DFT results

Q: What does rev-vdW-DF2 give for ScSb3S2Se2Te2 (space group Cm)?
A: The formation energy from the elements is -0.6 eV/atom.

Q: What does vdW-DF3-opt1 give for GeSb2S4 (space group I-4m2)?
A: The formation energy from the elements is -0.3 eV/atom.

Task: estimate the BLYP result for VPt3Zn2 (space group P4/mmm) (remark: doubtful: it includes the strain energy of another functional's geometry).
Answer: formation energy from the elements -0.5 eV/atom

Q: What does r2SCAN meta-GGA give for Zn2EuSb2 (space group P-3m1)?
A: The formation energy from the elements is -0.6 eV/atom.

Task: estimate the r2SCAN meta-GGA result for Lu2Ru2O7 (space group Fd-3m).
Answer: formation energy from the elements -2.5 eV/atom

Task: estimate the r2SCAN meta-GGA result for FeIr9Cu2 (space group P4/mmm) (remark: doubtful: it includes the strain energy of another functional's geometry).
Answer: formation energy from the elements 0.1 eV/atom

Q: What does HSE06 hybrid DFT give for Li2UO4 (space group I4/mmm)?
A: The formation energy from the elements is -2.7 eV/atom.
Experimentally, Li2UO4 (Pnma) has a formation enthalpy of -1968.2 kJ/mol (298.15 K, weighted average of two calorimetric cycles, solution calorimetry).

Task: estimate the r2SCAN+SOC result for Au3Sn (space group Pmmn) (remark: doubtful: it includes the strain energy of another functional's geometry).
Answer: formation energy from the elements 0.0 eV/atom

Q: What does RPA@r2SCAN give for SO2 (space group P21)?
A: The formation energy from the elements is -1.1 eV/atom.

Q: What does HSE06 hybrid DFT give for Rh2Sn3Pb (space group Fmm2)?
A: The formation energy from the elements is -0.4 eV/atom.

Task: estimate the r2SCAN meta-GGA result for Ca2Zn4AlSi3 (space group C222).
Answer: formation energy from the elements -0.2 eV/atom

Q: What does HSE06 hybrid DFT give for Pb5HgSSe5 (space group R3)?
A: The formation energy from the elements is -0.4 eV/atom.

Q: What does HSE06 hybrid DFT give for Pb3Sn2S3Te2 (space group R3m) (remark: doubtful: it includes the strain energy of another functional's geometry)?
A: The formation energy from the elements is -0.4 eV/atom.

Q: What does r2SCAN meta-GGA give for Bi3RuFe2O9 (space group C2/m)?
A: The formation energy from the elements is -1.2 eV/atom.

Task: estimate the rSCAN result for La2S2HF (space group P-6m2).
Answer: formation energy from the elements -2.7 eV/atom

Q: What does DFT (PBEsol) give for Nb3Ru3Ge2Si (space group P31m)?
A: The formation energy from the elements is -0.6 eV/atom.

Task: estimate the r2SCAN+D4 result for AuGaSe2 (space group P-4m2).
Answer: formation energy from the elements -0.3 eV/atom

Task: estimate the r2SCAN meta-GGA result for V2CoAuNi8 (space group P-4m2) (remark: doubtful: it includes the strain energy of another functional's geometry).
Answer: formation energy from the elements 0.0 eV/atom

Q: What does DFT (PBEsol) give for W2AlInSe8 (space group Cm)?
A: The formation energy from the elements is -0.4 eV/atom.

Task: estimate the PET-MAD-S 1.6+D3(BJ) (machine-learned potential) result for GaNbF8 (space group Cmmm).
Answer: formation energy from the elements -3.1 eV/atom

Q: What does MACE-MPA-0 (machine-learned potential) give for AlZrSc5Sn (space group Amm2)?
A: The formation energy from the elements is -0.4 eV/atom.

Q: What does DFT (PBEsol) give for CoAu5 (space group Cmmm) (remark: not the ground state)?
A: The formation energy from the elements is 0.1 eV/atom.

Task: estimate the DFT-LDA result for PdCoSn (space group P4/nmm) (remark: doubtful: it includes the strain energy of another functional's geometry).
Answer: formation energy from the elements -0.1 eV/atom

Q: What does DFT-LDA give for MgAsF5 (space group Immm) (remark: doubtful: it includes the strain energy of another functional's geometry)?
A: The formation energy from the elements is -2.7 eV/atom.

Q: What does HSE06 hybrid DFT give for Cu3Al (space group P63/mmc) (remark: doubtful: it includes the strain energy of another functional's geometry)?
A: The formation energy from the elements is -0.2 eV/atom.
In experiments on Cu3Al (phase not stated), the formation enthalpy is -16.8 kcal/mol (298 K).

Task: estimate the DFT-LDA result for IrRh2CoAl4 (space group R-3m) (remark: doubtful: it includes the strain energy of another functional's geometry).
Answer: formation energy from the elements -0.9 eV/atom

Task: estimate the HSE06 hybrid DFT result for SrCa3Mg4 (space group P4/mmm).
Answer: formation energy from the elements -0.1 eV/atom

Task: estimate the r2SCAN meta-GGA result for Na2Hg2GeSn (space group P-6m2).
Answer: formation energy from the elements -0.1 eV/atom

Q: What does DFT (PBEsol) give for In4Ga3N2As5 (space group R3m)?
A: The formation energy from the elements is 0.0 eV/atom.

Q: What does PET-OMat-S+D3(BJ) (machine-learned potential) give for Na2LaSbTe3S (space group Pm)?
A: The formation energy from the elements is -1.0 eV/atom.

Task: estimate the LAK result for ZrMoN2 (space group P3m1) (remark: doubtful: it includes the strain energy of another functional's geometry).
Answer: formation energy from the elements -0.9 eV/atom

Task: estimate the HSE06 hybrid DFT result for vanadium digermanide (VGe2) (space group Pnma).
Answer: formation energy from the elements -0.1 eV/atom